Calculated properties

Within DFT-r2SCAN, SiGe (I213) (in the SiSn lattice) is found to have a density of states within about 0.4 eV of the Fermi energy of 0.136 states/eV per atom. Within DFT-r2SCAN, Be7CdS5Se3 (P3m1) is found to have a calculated lowest direct band-gap energy E_dir of 2.387 eV. Within r2SCAN+D3(BJ)-ATM, Sn3Ba4GeO12 (P1) is found to have a conduction-band effective mass of 0.48 mₑ. wurtzite BeTe was studied in DFT-PBEsol, where its cell volume per atom equals 22.1 Å3/atom. Within PBEsol+DMFT, CuRuNb2 (P4/mmm) is found to have a largest screened d-shell local moment in the paramagnetic phase of 0.108 μ_B, a largest instantaneous d-shell moment m_inst of 1.734 μ_B and a quasiparticle mass enhancement of 1.128. GaIn2P3 (I-4m2) (at 2 GPa) was studied in DFT-HSE06, where its calculated E_g equals 1.82 eV. In2Cu (P4/mmm) was studied in BEEF-vdW, where its cell volume per atom equals 23.2 Å3/atom. Within DFT-r2SCAN, Zn2TeSe (P-4m2) is found to have a highest Γ-point phonon frequency of the simulation cell of 193.4 cm-1 and a ZnTe–ZnSe mixing energy (F-43m endmembers as reference) of 25.27 meV atom⁻¹. Within DFT-PBEsol, beta-Sn (biaxially strained by +1.6% in the (100) plane, cell otherwise fixed) (remark: without LO-TO splitting) is found to have an ω_max(Γ) of 126 cm-1. Measurements on Sn (β-Sn, I41/amd) find a highest zone-centre phonon of 126.6 cm⁻¹ (Γ5 mode, zero-pressure value of fit to pressure data, Raman spectroscopy). Within DFT-r2SCAN, AlB2Sb3 (P3m1) (remark: without LO-TO splitting) is found to have an ω_max(Γ) of 585 cm-1. Within DFT-HSE06, YCdRbBr6 (P312) is found to have a calculated lowest direct band-gap energy E_dir of 4.589 eV. Within DFT-r2SCAN, NiAu4Ag (P4/mmm) (+1.5% shear strain between [100] and [001]) (remark: without LO-TO splitting) is found to have an ω_max(Γ) of 211 cm-1.